{"formula": "Gd2Al3Ge4", "sg": "Cmce", "xc": "r2SCAN", "number of electrons in occupied 5d states per Gd atom": 2.2, "barycentre of the filled part of the Gd 5d band referenced to the Fermi energy [eV]": -3.38, "number of electrons in occupied 4f states per Gd atom": 7.1, "barycentre of the filled part of the Gd 4f band referenced to the Fermi energy [eV]": -5.88, "number of electrons in occupied 3p states per Al atom": 1.9, "barycentre of the filled part of the Al 3p band referenced to the Fermi energy [eV]": -5.26}